Calculated properties

At the DD-PBE0 level, one H substituting for O in amorphous In-Ga-Mg oxide (In:Ga:Mg = 1:1:1) (remark: a learned potential made the glass; not checked against measurements; leaves out levels buried in the valence band; some of its traps are shallow in r2SCAN, and may ionise in a larger cell) shows a site-to-site standard deviation of the filled Kohn-Sham defect level, q = -1 of 0.29 eV.